DFT results

titanium disilicide (space group #63), He bound to the Ti vacancy, He at a site neighboring 10 Si by r2SCAN+rVV10 on rescaled r2SCAN geometries (remark: not checked against measurements) -> interstitial He–vacancy binding energy without zero-point correction (positive = attractive) 2.98 eV, zero-point-corrected vacancy binding energy E_bind of interstitial He (ZPE from r2SCAN, positive when binding is favorable) 3.02 eV
Ru2Al3 (space group #139), He bound to the Al vacancy, lowest in energy of the symmetry-distinct Al sites, He coordination: 9 Al + 5 Ru by r2SCAN (remark: not checked against measurements) -> interstitial He–vacancy binding energy without zero-point correction (positive = attractive) 2.60 eV, interstitial He–vacancy binding energy including zero-point energy (positive = attractive) 2.61 eV